Simulation summary

## Cu3Al (Pm-3m), on the lattice of Ni3Al
DFT (r2SCAN) results
bulk modulus B0: 236 GPa

## 2H-barium nickelate, biaxial ε∥ = -1%, (11-20) plane
DFT (r2SCAN) results
orientationally averaged effective hole mass (harmonic average): 2.041 m_0
elastic strain energy: 2.185 meV per atom
average in-plane normal stress (+ tensile, − compressive): -2.371 GPa

## PtZn7Ni (Fmm2), on the lattice of PtZn7Ag
hybrid DFT (HSE06) results
theoretical electronic band gap: 0.0 eV

## In2GaAlN4 (No. 38)
B3PW91 results
strong-absorption onset (α = 10 μm⁻¹): 3.260 eV
reflectance at 589 nm: 18.03 %
589 nm refractive index: 2.476
k (589 nm): 0.003
193 nm refractive index: 2.614
k (193 nm): 0.740

## MgTe (R-3m)
rev-vdW-DF2 results
second-order elastic constant C13: 5.64 GPa
second-order elastic constant C33: 20.69 GPa
second-order elastic constant C44: 5.43 GPa
νH: 0.303

## RhCo2Ir2Al5 (No. 123), in the RhCo2Ni2Al5 lattice
MACE-MPA-0 (machine-learned potential) results
bulk modulus B0: 298 GPa

## Ba4Au2SbP (No. 10), in the Ba4Au2AsP lattice
WC results
remark: doubtful: the gap is so narrow that the bands may be crossed or inverted
theoretical electronic band gap: 0.1 eV

## Sc6CN2 (C2/m)
DFT (r2SCAN) results
bulk modulus B0: 101 GPa

## Cd10SSeTe8 (C2/m)
DFT (r2SCAN) results
remark: doubtful: it includes the strain energy of another functional's geometry
E_form: -0.4 eV atom⁻¹

## NiAgCu2 (No. 10)
DFT-PBEsol results
E_form: 0.1 eV atom⁻¹

## Hf3V2In3 (No. 71)
SOGGA results
average DOS within approximately ±0.2 eV of the Fermi level: 1.054 states/eV per atom

## Mo3S2Se4 (Cm)
PET-OMat-S+D3(BJ) (machine-learned potential) results
remark: without LO-TO splitting
highest-frequency Γ mode without LO–TO splitting: 421 1/cm